Calculated properties

monoclinic Si11C (space group Pm, No. 6); Tersoff (force field); volume per atom 18.0 Å³/atom